r²SCAN+rVV10 run on cubic Cd1 Mg3 Se4 (space group P-43m), Cu interstitial (Cu_i) (remark: may include the filling of a band) finished: binding energy of one added Cu atom = -2.34 eV